Simulation summary

Crystal  Symmetry  Case  Method  Remark  Result
L12 Ni3Si  -  Re_Si defect, with 25% rhenium  r²SCAN  -  DOS near E_F (about ±0.4 eV) 0.767 states/eV per atom
Ta3MoIr8Co4  Cm  -  BLYP  doubtful: it includes the strain energy of another functional's geometry  E_f -0.40 eV atom⁻¹
ZrFeSb  P63mc  (10-10) surface, 11.2 Å film  DFT-LDA  -  DOS near E_F (about ±0.2 eV) 0.955 states/eV per atom; spin polarisation in the vicinity of the Fermi level -55.34 %; maximum site-projected spin moment 2.755 μB
Rb2PdH2  I4/mmm  -  AM05  -  E_f -0.29 eV atom⁻¹
PtPd5  P-6m2, #187  -  EAM (force field)  -  C44 38.15 GPa; Poisson's ratio (Hill) 0.380; aggregate compressional wave velocity V_P 4.551 km s⁻¹; transverse sound velocity v_t of the polycrystalline aggregate 2.005 km s⁻¹; Debye temperature (elastic) 274.4 K
InAl2B3N6  Cm, #8  V_Al[0] defect (4-fold site), 36-atom supercell  MGGAC  doubtful: the moment doesn't fit the electron count, so bands are partly filled on this k-mesh  net magnetic moment of the simulation cell (spin only) 2.328 μB; maximum site-projected spin moment 0.535 μB
MgEr2  I4/mmm  (001) surface, 6.6 Å film  PBEsol+SOC  -  surface formation energy 0.84 J/m2
Fe4PtNi  Pmmm, #47  -  GGA-PBEsol  -  polycrystalline shear modulus in the Voigt-Reuss-Hill approximation 61.23 GPa; Hill-averaged Young's modulus 167.1 GPa; maximum site-projected spin moment 2.686 μB; Poisson's ratio (Hill) 0.365; aggregate compressional wave velocity V_P 5.104 km s⁻¹; transverse sound velocity v_t of the polycrystalline aggregate 2.356 km s⁻¹